First-principles data

Within DFT (PBEsol), interfacial Zn in the Mo(110)/Al2O3(0001) coincidence interface (alpha polymorph of Al2O3, Al-terminated) (area per solute 0.77 nm², supercell with 11:4 surface cells, rotation angle 7.1°, in-plane strains in Al2O3 of 2.4% and -3.9%) (remark: not checked against measurements; an idealized interface, with no sites tried inside the Al2O3; the cell's two interfaces act on each other across the thin layer) is found to have a segregation energy from a substitutional site in bulk Mo (negative if bound) (most stable site) of -1.14 eV. Within DFT (PBEsol), the Σ3 (112) symmetric tilt grain boundary about the [1-10] axis in CsCl-type RuAl, with Mn substituting for Al (1.15 solutes per nm² of boundary) (remark: the functionals differ on the solute's moment) is found to have a magnetic moment of the Mn solute of 1.84 μB. Within harmonic transition-state theory on rev-vdW-DF2, the TiHN(a) → TiH(a) + N(a) step on the TiN(100) slab with a terminating layer of N and Ti atoms (remark: this method missed its lab check on barriers; the saddle has no imaginary mode on a rigid slab) is found to have a log10 of the forward rate constant in s⁻¹ (200 °C) of -21.3, a log10 of the forward rate constant in s⁻¹ (300 °C) of -15.4, a log10 of the forward rate constant in s⁻¹ (400 °C) of -11.2 and a log10 of the backward rate constant in s⁻¹ (300 °C, per site at unit coverages) of 11.4. the gas-phase ligand exchange HfF4 + BH3 → HfHF3 + BH2F was studied in PW6B95-D3(BJ)//ωB97X-D3(BJ) (remark: not checked against measurements), where its reaction enthalpy at 298 K equals 60.8 kJ/mol. Within r²SCAN ΔSCF, a substitutional bismuth atom paired with a substitutional carbon atom (Bi_{Si}–C_{Si}) in diamond cubic Si (charge -1, atom: Bi with 3 Si at 2.65 to 2.66 Å and 1 C at 2.81 Å, part of the defect) (remark: such values missed their lab check, which had only other elements; one k-point can split like atoms by about 0.3 eV; the frozen core may make Bi's shifts too large) is found to have a core-level Bi 4f binding-energy shift (relative to Bi on Si's site at charge +1) of -1.31 eV, an initial-state part of the Bi 4f shift (relative to Bi on Si's site at charge +1) of -1.21 eV and a final-state (screening) part of the Bi 4f shift (relative to Bi on Si's site at charge +1) of -0.10 eV. Within r²SCAN+rVV10, Ca and Hf co-doped wurtzite GaN (8.33% and 8.33% of cation sites, respectively) ((0001) film, equibiaxial strain 0%, one SQS realization, cell contents Ga40Ca4Hf4N48) is found to have a volume per cation site of 24.07 Å³, a c/a ratio of 1.601, a mean internal parameter u of 0.3818 and a mean in-plane stress (positive if tensile) of 0.0 GPa. the gas-phase ion-pair formation e⁻ + SiMe2(SiH3) → SiMe(SiH3)⁺ + CH3⁻ + e⁻ was studied in PBE0-D3(BJ)//ωB97X-D3(BJ) (remark: not checked against measurements), where its thermochemical threshold energy at 0 K equals 10.59 eV. the 4-formula-unit SrTiO3 perovskite supercell with 1 Hf substituted for Ti ((001)-oriented film under +3% epitaxial strain, P2 symmetry, pseudocubic axes a ≤ b, monodomain at 0 K and fixed strain) was studied in DFT (PBEsol) (remark: the same calculation in r2SCAN+rVV10 missed its lab check; a very soft mode makes the permittivity uncertain normal to the film; for one orientation of the dopants; the cell is polar, so this may be a frozen ferroelectric's response; its symmetry isn't settled; omits the quantum motion that keeps real SrTiO3 non-polar), where its lowest principal static permittivity equals 40.9, its middle principal static permittivity equals 61.6 and its lower bound on the highest principal static permittivity equals 170.